Simulation summary

DFT-r2SCAN predicts that AlN in the NaCl (B1) structure containing 16.7% magnesium and 16.7% tin on the metal sites (cell and ions relaxed to zero stress, single Al32Mg8Sn8N48 SQS cell) (remark: not checked against measurements) has an a lattice parameter of 4.194 Å.
DFT-HSE06 predicts that the N_O–Sr_Hf pair in ZrHfO4 in #7 (polar orthorhombic phase, Hf and Zr in alternate (001) planes, charge +2, spin 1/2, on the O site with 2 Hf and 1 Zr at a mean 2.11 Å, about C1 symmetry, nucleus: Zr with 6 O at 1.99 to 2.48 Å and 1 N at 2.23 Å, 2.23 Å from the atom with the most spin) has an atomic f spin population ρ_f (PAW sphere) of 0.001 electrons.
DFT-r2SCAN gives the Ge_Y–N_O pair in cubic Y2O3 (charge +1, C1 symmetry, local vibrational mode: the highest of 4) (remark: its lab check passed, but had no case like this) a ν_harm of 670 cm-1 and a ν̃_harm (¹⁴N → ¹⁵N at the defect's N) of 665 cm-1.
harmonic transition-state theory on RPBE//rev-vdW-DF2 predicts that CH3OH* → CH2OH* + H* on Ru(0001) with 1.9 chd per nm² (1.59 nm² cell, chd: 1,3-cyclohexadiene) has a log10(k_rev/s⁻¹) at 300 °C, per site at unit coverages of 4.6.
HISS + one-dimensional multiphonon theory with HSE06 coupling gives C_i in 3C-SiC (total magnetic moment 0 μB for q = +2 and 1 μB for q = +1) (remark: the carrier changes its orbital on the way; from an extrapolated curve; other routes probably dominate; such values missed their lab check badly, and real capture can be far faster) a direct MPE electron capture cross section at 300 K (initial charge +2) of 6e-20 cm².
RPBE on r²SCAN geometries gives one impact of a neutral 25 eV Ar atom on α-quartz (SiO2) (0001) with 9.7 geminal silanols per nm² and 2.8 per nm² of added HF (perpendicular incidence, aimed 0.1 Å off the highest Si atom, path 1.57 Å from H (1.6 Å above the top) and 1.78 Å from O (1.6 Å above the top), substrate at 0 K) (remark: not checked against measurements; one trajectory, not a mean) an E_final − E_initial (relaxed slab + outgoing species at rest vs. untouched slab + free projectile) of 0.64 eV.
HISS + transition-state theory with a kT/h prefactor predicts that a regular Si-O bond in the near-interface region of SiO2 on the polar surfaces of the 4H polytype of SiC (model 3) (0.2 Å into the amorphous SiO2 from interface 1, the Si face, (0001), of 4H-SiC against SiO2, total charge 0, reaction: Si-O + H2 → Si-H + H-O) (remark: one path at one site in one model; not checked against measurements) has a common logarithm of the forward rate coefficient in s⁻¹, with zero-point correction, at 125 °C of -15.3, a common logarithm of the forward rate coefficient in s⁻¹, with zero-point correction, at 400 °C of -3.5, a zero-point-corrected log10 of the reverse reaction rate in s⁻¹ at 125 °C of -11.5 and a zero-point-corrected log10 of the reverse reaction rate in s⁻¹ at 400 °C of -1.3.
HISS gives the N_O–V_O pair in beta-Ga2O3 in #12 (4-fold Ga-coordinated O site (mean distance 2.01 Å) and 4-fold Ga-coordinated O site (mean distance 2.01 Å), total magnetic moment 1 μB for q = +2 and 0 μB for q = +1, metastable configuration for q = +2) (remark: such barriers missed their lab check, and real ones can be far lower) a classical electron capture barrier at charge +2 from the configuration coordinate diagram of 0.81 eV and a nonradiative electron capture barrier in the Marcus approximation, charge state +2 before capture of 0.58 eV.
DFT-PBEsol gives perovskite SrTiO3 with 4 Ba for Sr in 8 formula units (one quasi-random cell, (111) film at -2% biaxial strain, space group Cc, pseudocubic axes a ≤ b ≤ c, single domain at 0 K and fixed strain) (remark: the same calculation in r2SCAN+rVV10 missed its lab check; functionals disagree over twofold along one direction; functionals disagree on whether it's polar; for one orientation of the dopants; the cell is polar, so this may be a frozen ferroelectric's response; omits the quantum motion that keeps real SrTiO3 non-polar) a smallest principal static dielectric constant ε_s,min of 133, a second-largest principal static dielectric constant of 149 and a maximum principal static relative permittivity of 157.
PBEsol with a finer k-mesh on r²SCAN+rVV10 geometries gives a metal-ferroelectric-metal stack of (001)-oriented Pca2_1 Hf0.5Zr0.5O2 and Si-terminated MoSi2(001) at zero bias (8 cation planes thick, ordered alloy, tetragonal MoSi2 strained to fit the film, abrupt single-domain model, polarization counted from cubic fluorite) (remark: the same calculation in r2SCAN+rVV10 missed its lab check; includes any change in the interface's bonding) a switching-induced shift of the electron injection barrier (P away from minus toward the electrode) of -0.92 eV.
r²SCAN on HSE06 geometries predicts that Ca on Al's site next to Ga on Al's site in wurtzite AlN in P63mc (charge +1, spin 1, about C1 symmetry, nucleus: Al with 4 N at 1.85 to 1.91 Å, 3.93 Å from the atom with the most spin) (remark: the isotropic part lacks core polarization) has a ²⁷Al isotropic hyperfine coupling constant of -13.2 MHz and a ²⁷Al dipolar hyperfine coupling b (A_∥ = a_iso + 2b) of 0.28 MHz.
transition-state theory on r²SCAN+rVV10 with PBEsol's prefactor gives an isolated Fe adatom at a close-packed step edge of Nb(110) (remark: this method missed its lab check on barriers; the adatom is metastable, as it's lower once it enters or rearranges the surface; the program warned about an electronic state; the slab's magnetism may be an artefact) a jump rate per path over the step edge to the lower terrace at 25 °C of 1e-06 s⁻¹, a jump rate per path over the step edge to the lower terrace at 100 °C of 0.0052 s⁻¹, a jump rate per path over the step edge to the lower terrace at 250 °C of 87 s⁻¹ and a jump rate per path over the step edge to the lower terrace at 400 °C of 19000 s⁻¹.
HSE06 ΔSCF on r²SCAN geometries predicts that an In atom (with a share of the trapped electrons; neighbours O at 2.14, 2.15 and 2.35 Å; nearest metal Zn at 2.71 Å; 3.26 Å from the defect) at interstitial H (charge -1; as a hydroxyl; nearest metals Ga at 2.3 Å, Zn at 2.4 Å, In at 2.9 Å, Zn at 3.1 Å and In at 3.3 Å) in a-InGaZnO (In:Ga:Zn = 2:1:2) (remark: not checked against measurements; a learned potential made the glass; the structure isn't a minimum in HSE06; metals trap two of the electrons, and in HSE06 such forms are almost never as stable as charge +1; includes a lasting rearrangement of the glass; without the cell's charged background, about 0.2 eV higher per unit of positive charge) has an In 3d binding energy relative to the average for indium in the defect-free film of -0.38 eV.
DFT-r2SCAN predicts that an O atom (bonded to 3 Ga at 1.83 to 1.97 Å) (the higher in coupling of 2 such) in a-InGaZnO (In:Ga:Zn = 1:4:1) (no defects, quench #7) (remark: such values missed their lab check; a learned potential made the glass) has a C_Q(¹⁷O) of 5.52 MHz and an EFG tensor asymmetry of 0.22.
ωB97M-V//ωB97X-D3(BJ) predicts that the protonolysis reaction MoClF5(g) + HCl(g) → MoCl2F4(g) + HF(g) has an Eckart-barrier tunneling enhancement factor at the highest saddle point at 100 °C of 1.2, an Eckart-barrier tunneling enhancement factor at the highest saddle point at 200 °C of 1.1, an Eckart-barrier tunneling enhancement factor at the highest saddle point at 300 °C of 1.1 and an Eckart-barrier tunneling enhancement factor at the highest saddle point at 400 °C of 1.1.
PBE0-D3(BJ)//ωB97X-D3(BJ) gives the gas-phase dissociation Co(CO)2(NO)(py) → Co(CO)(NO)(py) + CO (py: pyridine) (remark: not checked against measurements) a bond dissociation energy at 0 K of 1.27 eV.